bare, unpassivated (001) surface of the monoclinic polymorph of HfO₂, surface Hf atom (bonded to 5 O, and to O of the adsorbate; 1.1 Å below the adsorbate-free surface's top heavy atom; one of 2 alike) beside intact adsorbed RuO4, coverage 0.95 × 10¹⁴ cm⁻²; r2SCAN ΔSCF on r2SCAN+rVV10 geometries (remark: its lab check passed, but had no case like this; the surface is metastable, as it has a lower form; its calibration, in a metal, may not carry over; a bond of the surface opens; less sure for a transition metal in a compound); BE(Hf 4f7/2) relative to E_vac of the surface prior to adsorption (single-line experimental calibration) 22.09 eV
CH₃CH* → CH₂CH* + H* on Hf/N-terminated HfN(100); optB88-vdW//rev-vdW-DF2 (remark: not checked against measurements); energy change of the surface reaction, each species adsorbed on its own -0.29 eV
Mo(110)/w-Al₀.₆₇Sc₀.₃₃N(0001)/Mo(110) capacitor in short circuit, 8 cation planes thick, ordered alloy with zigzag chains of the rarer cation, bcc Mo strained to fit the film, abrupt single-domain model, with Sc in place of all the outermost cations at its top interface, polarized toward the top interface; r2SCAN+rVV10 (remark: the same calculation in HSE06 missed its lab check); φBn at the interface where P points from the electrode into the film 1.01 eV; n-type SBH (polarization into the interface) 2.29 eV; p-type SBH (polarization away from the interface) 2.38 eV; Schottky barrier for holes ΦBp (P toward the contact) 1.10 eV
GaN(10-10), with one F on each top Ga and one H on each top N, after replacing 6.1 N per nm² by 3 F each, 0.99 nm² cell; r2SCAN+rVV10 (remark: from a provisional projection); pre-modification ⟨ICOHP(Ga–N)⟩ over unbroken backbonds of outward-displaced surface Ga coordinated by 4 added F -5.68 eV; ICOHP_avg of retained Ga–N back bonds following the modification step (lifted surface Ga coordinated by 4 introduced F) -5.33 eV
Rh2Si (space group Pnma), interstitial C next to a vacancy of Rh, vacancy on the 4c Rh site whose nearest neighbor is Si at 2.39 Å; RPBE + defect scattering theory (remark: not checked against measurements); isotropic average of the dilute-limit defect resistivity per at.% 63.8 μΩ cm per at.%
amorphous In-Ga-Zn oxide (In:Ga:Zn = 1:4:1), O atom (bonded to 2 In and 1 Ga; 3.12 Å from the defect) at an O vacancy (charge +2; the missing O was bonded to 2 Ga and 2 Zn; nearest metals Ga at 2.0 Å, Zn at 2.4 Å, Ga at 2.8 Å, Zn at 2.9 Å and Zn at 3.3 Å); HSE06 on r2SCAN geometries (remark: such values missed their lab check; a learned potential made the glass); ¹⁷O C_Q 6.03 MHz
H–Si(111) (one Si–H bond per top-layer atom), surface Si atom (bonded to H and 3 Si; 0.8 Å below the adsorbate-free surface's top heavy atom) beside reacted Br2 (split into 2 × Br (on Si)), coverage 0.87 × 10¹⁴ cm⁻²; r2SCAN+rVV10 (remark: other products may be lower); Si–H bond length 1.49 Å; minimum Si–Si bond length 2.32 Å; longest Si–Si bond 2.33 Å
the gas-phase dissociation Ga(OH)(Me-amd)2 → Ga(Me-amd)2 + OH, Me-amd: N,N'-dimethylacetamidinato; ωB97M-V//ωB97X-D3(BJ) (remark: not checked against measurements); energy required to break the bond at T = 0 K 4.60 eV
single Al adatom on bare rutile TiO2(110); PBEsol (remark: the same calculation in r2SCAN+rVV10 missed its lab check on barriers; the adatom is metastable, as it's lower once it enters or rearranges the surface; depends on the slab's thickness); adatom migration barrier for hopping in the most favourable direction 0.697 eV; hopping diffusion barrier along the second easiest direction 1.979 eV
amorphous gallium zinc oxide with an atomic Ga:Zn ratio of 2:1, O atom (bonded to 2 Ga and 1 Zn; 2.90 Å from the defect) at interstitial H (charge -1; as H on metal; nearest metals Ga at 1.5 Å, Zn at 2.2 Å, Ga at 2.7 Å, Ga at 3.2 Å and Zn at 3.7 Å); r2SCAN (remark: such values missed their lab check; a learned potential made the glass; usually not the lowest form at this charge); ¹⁷O C_Q 4.71 MHz; EFG asymmetry parameter η 0.54
Ge (space group Fd3̄m, no. 227), 90° Shockley partial dislocation with an He interstitial, Burgers vector 1/6⟨112⟩, line along ⟨110⟩, glide plane (111), core structure: glide set, with the double-period reconstruction, one defect per 16.1 Å of line; HSE06 on r2SCAN geometries (remark: not checked against measurements; an electronic state is unsure); most stable charge state at the dislocation core with the Fermi level at mid-gap 0.00 e; equilibrium charge state q in the bulk for EF = E_VBM + Eg/2 0.00 e
silanol-terminated SiO₂ (α-cristobalite, (101) face) with 4.9 single ≡Si–OH sites per nm², Cl atom (in Cl3HOTa; bonded to Ta; Cl-Ta 2.26 Å) of the adsorbed product of the step O-TaCl4* + H2O → O-TaCl3(OH)* + HCl (earlier: TaCl5 binds at O-H and loses Cl as HCl), coverage 0.61 × 10¹⁴ cm⁻²; r2SCAN ΔSCF on r2SCAN+rVV10 geometries (remark: not checked against measurements; the product may have lower forms); core-level Cl 2p3/2 binding-energy shift relative to Cl bonded to Ta in gaseous TaCl₅, a mean over 5 such atoms -0.47 eV; ΔEIS(Cl 2p3/2) relative to Cl bonded to Ta in gaseous TaCl₅, averaged over 5 such Cl atoms 0.03 eV; chlorine 2p3/2 shift, final-state (screening) part, relative to Cl bonded to Ta in gaseous TaCl₅, averaged over 5 such atoms -0.50 eV
amorphous In-Ga-Zn oxide (In:Ga:Zn = 2:3:1), Ga atom (bonded to 4 O at 1.81 to 1.87 Å) (the 2nd highest in coupling of 3 such), defect-free, quenched sample 7; HSE06 on r2SCAN geometries (remark: such values missed their lab check; a learned potential made the glass); gallium-71 quadrupolar coupling C_Q -6.1 MHz
atomic P on the Si-terminated TaSi2(10-12) surface, 1.0 P atoms/nm², most stable site; RPBE on rescaled rev-vdW-DF2 geometries (remark: the same calculation in rev-vdW-DF2 missed its lab check on pure metals); reaction energy ΔE of PH₃(g) → P(ads) + 3/2 H₂(g) (ΔE < 0 exothermic) -1.09 eV
ferroelectric Pca2_1 Hf₀.₅Zr₀.₅O₂(001) film sandwiched between Ta-terminated TaN(111) electrodes under short-circuit conditions, 8 cation planes thick, ordered alloy, rock-salt TaN strained to fit the film, abrupt single-domain model, polarization counted from cubic fluorite, with 1/2 O added for each outermost cation at its top interface, polarized away from the top interface, planes counted from the interface that the polarization points away from; r2SCAN+rVV10 (remark: not checked against measurements; an electrode reconstructed); N(EF) in cation plane 1 0.077 per eV per cation; N(EF) in cation plane 2 0.0061 per eV per cation; N(EF) in cation plane 3 0.00038 per eV per cation; N(EF) in cation plane 4 3.7e-05 per eV per cation; N(EF) in cation plane 5 5.1e-05 per eV per cation; N(EF) in cation plane 6 0.00070 per eV per cation
cubic BN, Cl substituting for N, 1 × 10²⁰ neutral defects per cubic centimeter; PBEsol (partly with r2SCAN force constants) + T-matrix and Boltzmann transport (remark: the same calculation in r2SCAN missed its lab check; from a small supercell, whose images affect the defect strongly); lattice contribution to the thermal conductivity at 200 K 711 W/(m·K); lattice contribution to the thermal conductivity at 400 K 279 W/(m·K); lattice contribution to the thermal conductivity at 600 K 224 W/(m·K)